AlB4N5 (I-4) by vdW-DF2 -> hole conductivity effective mass (directional harmonic mean) 0.626 m_0